[r²SCAN ΔSCF] α-alumina, C–Ga complex (CAl–GaAl), charge +1, atom: C with 3 O at 1.30 Å, part of the defect (remark: such values missed their lab check): initial-state C 1s binding-energy shift with respect to the C_Al defect with charge +1 = -0.04 eV
[rev-vdW-DF2] CHCHCHCO adsorbed on Ru(0001): nearest-neighbour C_ads–Ru_surf distance = 2.07 Å, nearest-neighbour H_ads–Ru_surf distance = 2.01 Å, nearest-neighbour O_ads–Ru_surf distance = 2.08 Å, d_max(C-H) within the adsorbate = 1.15 Å, r_max(C–C), adsorbate-internal bonds = 1.46 Å, intramolecular C–O bond length of the adsorbed species = 1.29 Å
[r²SCAN+rVV10//rev-vdW-DF2] CH2NH(ads) → CHNH(ads) + H(ads) on Si-terminated tetragonal MoSi2(112) (remark: the same calculation in rev-vdW-DF2 missed its lab check): activation energy from the adsorbed reactant = 1.27 eV, energy of the activated complex relative to the reactant in the gas phase = -0.70 eV
[PBEsol+SOC + Landauer transport] the Σ5 (790)/(11 -3 0)[001] asymmetric tilt grain boundary in bcc W (remark: the same calculation in r2SCAN missed its lab check): area-normalized resistance = 1.63 fΩ m², average reflection probability R for electrons incident from the (790) grain = 54.9 %, average reflection probability R for electrons incident from the (11 -3 0) grain = 57.5 %, Landauer conductance divided by cross-sectional area = 0.3443 ×10¹⁵ S/m²
[r²SCAN on r²SCAN+rVV10 geometries] substrate-free film of 8 cation layers cut parallel to (11-20) from a wurtzite-type AlN crystal (P63mc), uncovered surfaces (remark: not checked against measurements): specific surface energy (mean of both faces) = 2.5 J/m², E − E_bulk(wurtzite, P63mc) = 529.6 meV per cation, absolute difference in E_vac between the top and bottom surfaces = 0.01 eV
[transition-state theory on optB88-vdW//r²SCAN+rVV10] pristine Cu(111), reaction Hf(MeCp)2Me(OMe) → Hf(MeCp)2(OMe)* + Me* (Hf(MeCp)2Me(OMe) = methoxo(methyl)bis(methylcyclopentadienyl)hafnium) at a full inhibitor layer of 3-hexyne (bound by hexyne → C6H9* + ½ H2; 2.7 per nm²), 1.48 nm² surface unit cell, gas-phase pressure of 10 Pa (remark: not checked against measurements; an unconfirmed saddle; the inhibitors move aside, over an unknown barrier; with estimated vibrations): activation energy of the reaction from the adsorbed state, from the local Arrhenius slope at 250 °C = 2.57 eV, log10 of the first-order rate constant for reaction of the adsorbed species, in s⁻¹, at 250 °C = -13.2, lg of the reactive collision probability at the surface at 250 °C = -26.4
[r²SCAN+rVV10] HfO2 (amorphous), one Kr atom, most stable site in a single supercell, center 0.72 Å from the nearest unperturbed host atom, shortest guest–host distance d(Kr–O) = 2.62 Å (remark: not checked against measurements; a learned potential made the glass; bonds of the glass change): E(host + dissolved gas) − E(host) − E(free gas) = 2.06 eV, solution-energy zero-point correction ΔE_ZPE = 0.02 eV
[LAK on r²SCAN geometries] amorphous In-Ga-Zn-O (In:Ga:Zn = 2:3:1), O atom (neighbours Ga at 1.95 Å (which has 5 O), Zn at 1.99 Å (4 O), In at 2.13 Å (6 O); 3.48 Å from the defect) at an O vacancy (charge 0; the missing O was bonded to 1 In and 2 Ga; nearest metals In at 1.4 Å, Ga at 2.0 Å, Ga at 2.5 Å, Zn at 3.5 Å and Ga at 3.5 Å) (remark: such values missed their lab check; a learned potential made the glass): oxygen-17 quadrupolar coupling C_Q = -2.80 MHz, quadrupolar asymmetry parameter ηQ = 0.30
[r2SCAN meta-GGA] O interstitial defect in amorphous In2O3, charge -1, with O bonded to In at 2.13 Å, In at 2.22 Å, In at 2.24 Å, In at 2.57 Å (remark: a learned potential made the glass): net atomic charge of that O from Bader analysis = -1.00 e
[r²SCAN+rVV10] amorphous Si4O5N2, reaction Si-N + HF → Si-F + H-N of one molecule with one Si-N bond, at one 1.62 Å bond picked for a low transition state, with the attacked Si bonded to 3 N and 1 O, and the leaving N to 2 Si at an angle of 142° to the bond, at the transition state (remark: a learned potential made the glass; the highest of 3 saddles; the attacked bond doesn't fully break; a higher saddle may lie on the way): d(Si–N) between the attacked and leaving atoms = 1.68 Å, Si–F_mol distance at the attacked Si = 2.97 Å, distance between the F of the molecule and the transferred H = 1.22 Å, r(leaving N···transferred H) = 1.23 Å
[a mean-field microkinetic model on rev-vdW-DF2 (worse than guessing on published processes)] thermal atomic layer deposition of rhodium on Rh(111) from alternating pulses of RhF6 and AlH3(N(CH3)3), doses: 10 Pa for 2 s then 100 Pa for 10 s, with 5 s purges (remark: this model missed its lab check; no growth of Rh, with solid C favoured; that may be false, as this functional puts deposition too far uphill; the co-reactant alone keeps depositing its own metal; the outcome rests on a by-product's vapour pressure, which is very unsure): net growth per cycle of rhodium at a deposition temperature of 100 °C = 0.00 atoms/nm²
[scalar-relativistic r²SCAN] pair of neutral Ru and In atoms in vacuum, lowest electronic state found, interaction energy divided by the bare nuclear Coulomb repulsion (remark: not checked against measurements): screening function of the repulsive pair potential at 0.8 Å = 0.0153, screening function of the repulsive pair potential at 0.9 Å = 0.0106, screening function of the repulsive pair potential at 1 Å = 0.00752, screening function of the repulsive pair potential at 1.1 Å = 0.00540, screening function of the repulsive pair potential at 1.2 Å = 0.00386, screening function of the repulsive pair potential at 1.3 Å = 0.00274
[r²SCAN with semicore states] low-density a-InGaZnO4 (ρ = 5.24 g/cm³), O atom (bonded to 1 In, 1 Ga and 2 Zn at 1.90 to 2.15 Å), defect-free quenched configuration #3 (remark: such values missed their lab check; a learned potential made the glass): oxygen-17 quadrupolar coupling C_Q = 1.54 MHz
[scalar-relativistic CCSD(T)] pair of neutral Be and Ni atoms in vacuum, lowest-energy state found, separate α and β spatial orbitals (remark: unlike r2SCAN's): number of excess majority-spin electrons at a distance of 0.5 Å = 0.00, number of excess majority-spin electrons at a distance of 0.6 Å = 0.00
[transition-state theory on rev-vdW-DF2//r²SCAN+rVV10] a-Si3N4 slab terminated by NH2 (4.3 nm⁻²) and NH (4.3 nm⁻²), WOCl4 adsorbed, simulation cell cross-section 1.16 nm² (remark: not checked against measurements; includes a surface proton's move; one patch of a glass that a learned potential made; the slab has a lower form): Arrhenius desorption activation energy of the intact molecule at 250 °C = 1.70 eV, lg(k_des/s⁻¹), molecular desorption, T = 150 °C = -1.7, lg(k_des/s⁻¹), molecular desorption, T = 250 °C = 2.2, lg(k_des/s⁻¹), molecular desorption, T = 350 °C = 4.8, lg(k_des/s⁻¹), molecular desorption, T = 450 °C = 6.7
[B2GP-PLYP-D3(BJ)//ωB97X-D3(BJ)] gaseous Ir(CO)2⁺, singlet, cation of: dicarbonyliridium (remark: a ground state's spin is unsure; the ion may have a lower form): singlet-to-triplet electronic energy change = 0.38 eV
[DFT (PBEsol)] wurtzite AlN with Sc on 16.7% of the cation sites, with the dopants filling whole columns along c, stress-free, Al40Sc8N48 cell, uniform polarization reversal through the layered hexagonal structure (remark: the same calculation in r2SCAN+rVV10 missed its lab check; real films switch at far lower fields): intrinsic coercive field from the maximum slope of the switching path, forward = 19.4 MV/cm, intrinsic coercive field from the maximum slope of the switching path, backward = 19.4 MV/cm
[r²SCAN+rVV10] NH2 on S's site in free-standing monolayer 2H-WS2 (remark: not checked against measurements): formation energy when neutral (from N2 gas, H2 gas and α-S) = 1.57 eV
[HSE06 hybrid DFT] interstitial H in amorphous Ga2O3, mean over 26 sites with 2 Ga around the hydroxyl's O, Fermi level at the conduction band minimum, against ½H2 (remark: a learned potential made the glass; not checked against measurements): formation energy of the defect in the +1 charge state = 0.18 eV
[r²SCAN+rVV10 with PBEsol's Born charges and ε∞] rutile TiO2 with 1 Hf for Ti in 8 formula units, (110) film clamped to the lattice of IrO2, space group Imm2, the ideal rutile cell's axes a ≤ b, single domain at 0 K and fixed strain (remark: this method missed its lab check; functionals give different space groups; for one orientation of the dopants; the cell is polar, so this may be a frozen ferroelectric's response; undoped rutile TiO2 comes out much too soft): static relative permittivity εr (lowest principal value) = 123, second-largest principal static dielectric constant = 267, maximum principal static relative permittivity = 465
[LAK + defect scattering theory] nickel monosilicide (NiSi) (Pnma, No. 62), Cu at the Ni position (CuNi) (remark: not checked against measurements): direction-averaged residual resistivity per atomic percent in the dilute limit = 2.13 μΩ cm per at.%
[CCSD(T)//ωB97X-D3(BJ)] gas-phase dissociative electron attachment e⁻ + AlH(NHMe) → Al(NHMe) + H⁻ (remark: not checked against measurements): thermochemical threshold at 0 K = 1.05 eV
[ωB97X-D3(BJ)] the gas-phase reaction MoH2Cp2 + SiCl(OSiH3)3 → MoH2CpCl + Si(OSiH3)3(cyclo[CHCHCHCHCH]), second reactant: a molecular model of a chloride; surface modeled: silica: Mo–C interatomic distance for the bond that reacts in the first reactant = 2.22 Å, MBO of the reacting Mo–C bond in reactant 1 = 2.41, Hirshfeld stockholder charge of the first reactant's molybdenum atom = 0.35 e, d(Si–Cl) of the reacting bond in the second reactant = 2.06 Å, Si–Cl Mayer bond order in the second reactant (reacting bond) = 1.12, reaction-site Si charge in the second reactant from Hirshfeld population analysis = 0.57 e
[r²SCAN+rVV10] layered hexagonal (held flat) GaN with Mg on 4.17% of the cation sites and Si on 4.17% of the cation sites, stress-free, one quasi-random Ga44Mg2Si2N48 cell (remark: not checked against measurements): total energy relative to the wurtzite structure = 475.2 meV per formula unit